Simulation summary

r²SCAN predicts that Fe69Ta17P9B5 amorphous alloy (remark: a learned potential made the glass) has a mass density (ρ) of 9.604 g/cm3, an average coordination number of 12.2, an avg. bond length of 2.606 angstrom and an energy of formation from the elements of -0.0127 eV atom⁻¹.
r2SCAN+rVV10 predicts that amorphous 71.9TiO2–24HfO2–4.2Ta2O5 (mol%) (remark: a learned potential made the glass) has a mass density (ρ) of 5.649 g/cm3, a Young's modulus of 111 GPa, a ⟨CN_cation⟩ of 5.80, an avg. bond length of 1.988 angstrom and an energy of formation from the elements of -3.35 eV atom⁻¹.
r2SCAN+rVV10 gives amorphous As37Se63 (remark: a learned potential made the glass) a mass density (ρ) of 4.367 g/cm3, a Young's modulus of 14.1 GPa, an average coordination number of 2.37, an avg. bond length of 2.423 angstrom and an energy of formation from the elements of -0.0270 eV atom⁻¹.
r2SCAN+rVV10 predicts that amorphous 63ZrO2–31SiO2–6HfO2 (mol%) (remark: a learned potential made the glass) has a mass density (ρ) of 4.617 g/cm3, a Young's modulus of 101 GPa, a ⟨CN_cation⟩ of 5.55, an avg. bond length of 2.016 angstrom and an energy of formation from the elements of -3.41 eV atom⁻¹.
r2SCAN+rVV10 predicts that amorphous 59.1HfO2–13.6Al2O3–20.5TiO2–6.8SrO (mol%) (remark: a learned potential made the glass) has a mass density (ρ) of 6.900 g/cm3, a Young's modulus of 132 GPa, a ⟨CN_cation⟩ of 5.90, an avg. bond length of 2.067 angstrom and an energy of formation from the elements of -3.53 eV atom⁻¹.
r2SCAN+rVV10 gives amorphous 54.2SiO2–19.4B2O3–19.4P2O5–6.9BaO (mol%) (remark: a learned potential made the glass) a mass density (ρ) of 2.432 g/cm3, a Young's modulus of 44.1 GPa, a ⟨CN_cation⟩ of 3.97, an avg. bond length of 1.655 angstrom and an energy of formation from the elements of -2.67 eV atom⁻¹.
r²SCAN predicts that Fe55B32W13 amorphous alloy (remark: a learned potential made the glass) has a mass density (ρ) of 9.376 g/cm3, an average coordination number of 11.7, an avg. bond length of 2.442 angstrom and an energy of formation from the elements of 0.0238 eV atom⁻¹.
r2SCAN+rVV10 gives amorphous In50Zn30Ga20 oxide (remark: a learned potential made the glass) a mass density (ρ) of 6.255 g/cm3, a Young's modulus of 102 GPa, a ⟨CN_cation⟩ of 4.93, an avg. bond length of 2.063 angstrom and an energy of formation from the elements of -1.76 eV atom⁻¹.
r2SCAN+rVV10 predicts that a-As30Ge30Se40 (remark: a learned potential made the glass) has a mass density (ρ) of 4.582 g/cm3, a Young's modulus of 26.2 GPa, an average coordination number of 2.91, an avg. bond length of 2.441 angstrom and an energy of formation from the elements of -0.0628 eV atom⁻¹.
r²SCAN predicts that Fe66Zr18B16 amorphous alloy (remark: a learned potential made the glass) has a mass density (ρ) of 7.161 g/cm3, an average coordination number of 12.0, an avg. bond length of 2.610 angstrom and an energy of formation from the elements of -0.0154 eV atom⁻¹.
r²SCAN gives W55Co33Ta12 amorphous alloy (remark: a learned potential made the glass) a mass density (ρ) of 16.17 g/cm3, an average coordination number of 12.6, an avg. bond length of 2.769 angstrom and an energy of formation from the elements of 0.270 eV atom⁻¹.
r²SCAN predicts that amorphous Fe61Zr20P19 (remark: a learned potential made the glass) has a mass density (ρ) of 6.863 g/cm3, an average coordination number of 11.9, an avg. bond length of 2.704 angstrom and an energy of formation from the elements of -0.302 eV atom⁻¹.
r2SCAN+rVV10 gives amorphous 76.1SiO2–8.7P2O5–15.2MgO (mol%) (remark: a learned potential made the glass) a mass density (ρ) of 2.391 g/cm3, a Young's modulus of 68.5 GPa, a ⟨CN_cation⟩ of 4.08, an avg. bond length of 1.670 angstrom and an energy of formation from the elements of -2.85 eV atom⁻¹.
r2SCAN+rVV10 gives amorphous Si77Y23 oxide (remark: a learned potential made the glass) a mass density (ρ) of 2.914 g/cm3, a Young's modulus of 67.9 GPa, a ⟨CN_cation⟩ of 4.50, an avg. bond length of 1.838 angstrom and an energy of formation from the elements of -3.16 eV atom⁻¹.
r2SCAN+rVV10 predicts that amorphous 64.9SiO2–24.3Y2O3–10.8Al2O3 (mol%) (remark: a learned potential made the glass) has a mass density (ρ) of 3.622 g/cm3, a Young's modulus of 103 GPa, a ⟨CN_cation⟩ of 5.02, an avg. bond length of 1.982 angstrom and an energy of formation from the elements of -3.34 eV atom⁻¹.
r2SCAN+rVV10 predicts that a-Ge32Se43S25 (remark: a learned potential made the glass) has a mass density (ρ) of 3.609 g/cm3, a Young's modulus of 16.0 GPa, an average coordination number of 2.63, an avg. bond length of 2.324 angstrom and an energy of formation from the elements of -0.224 eV atom⁻¹.
r2SCAN+rVV10 gives a-Sn6Te74Se20 (remark: a learned potential made the glass) a mass density (ρ) of 5.572 g/cm3, a Young's modulus of 17.8 GPa, an average coordination number of 2.32, an avg. bond length of 2.764 angstrom and an energy of formation from the elements of 0.0569 eV atom⁻¹.
r2SCAN+rVV10 gives amorphous 80.2La2O3–19.8TiO2 (mol%) (remark: a learned potential made the glass) a mass density (ρ) of 6.096 g/cm3, a Young's modulus of 84.9 GPa, a ⟨CN_cation⟩ of 6.41, an avg. bond length of 2.421 angstrom and an energy of formation from the elements of -3.66 eV atom⁻¹.
r2SCAN+rVV10 predicts that amorphous 55Ta2O5–45Al2O3 (mol%) (remark: a learned potential made the glass) has a mass density (ρ) of 6.191 g/cm3, a Young's modulus of 111 GPa, a ⟨CN_cation⟩ of 5.17, an avg. bond length of 1.900 angstrom and an energy of formation from the elements of -3.08 eV atom⁻¹.
r2SCAN+rVV10 predicts that amorphous 53HfO2–27SiO2–20MgO (mol%) (remark: a learned potential made the glass) has a mass density (ρ) of 6.587 g/cm3, a Young's modulus of 122 GPa, a ⟨CN_cation⟩ of 5.44, an avg. bond length of 1.998 angstrom and an energy of formation from the elements of -3.39 eV atom⁻¹.
r2SCAN+rVV10 gives a-Si0.83Al0.17O0.23N1.123 (remark: a learned potential made the glass) a mass density (ρ) of 2.984 g/cm3, a Young's modulus of 225 GPa, a ⟨CN_cation⟩ of 4.06, an avg. bond length of 1.757 angstrom and an energy of formation from the elements of -1.39 eV atom⁻¹.
r²SCAN gives Mo58Cu23Zr19 amorphous alloy (remark: a learned potential made the glass) a mass density (ρ) of 8.897 g/cm3, an average coordination number of 12.5, an avg. bond length of 2.871 angstrom and an energy of formation from the elements of 0.222 eV atom⁻¹.
r2SCAN+rVV10 gives a-Si0.75Y0.17Ca0.08O0.334N1.001 (remark: a learned potential made the glass) a mass density (ρ) of 3.346 g/cm3, a Young's modulus of 160 GPa, a ⟨CN_cation⟩ of 4.52, an avg. bond length of 1.960 angstrom and an energy of formation from the elements of -1.72 eV atom⁻¹.
r2SCAN+rVV10 predicts that a-Al0.63Hf0.37O0.825N0.573 (remark: a learned potential made the glass) has a mass density (ρ) of 6.121 g/cm3, a Young's modulus of 173 GPa, a ⟨CN_cation⟩ of 4.90, an avg. bond length of 1.975 angstrom and an energy of formation from the elements of -2.56 eV atom⁻¹.